{"compound": "substitutional N at the O site in amorphous InGaZnO4", "system": "charge +1, as N bonded to an O, with O bonded to Ga at 1.96 Å, In at 2.17 Å, Zn at 2.38 Å, and N bonded to Zn at 1.95 Å, In at 2.11 Å, In at 2.29 Å", "method": "DFT-r2SCAN", "remark": "a learned potential made the glass; the holes would rather be in the valence band", "bond length d(O-N) [Å]": 1.546, "highest harmonic wavenumber of the defect with the host atoms frozen [cm^-1]": 745, "Bader charge of that O [e]": -0.93, "Bader charge of that N [e]": -0.84}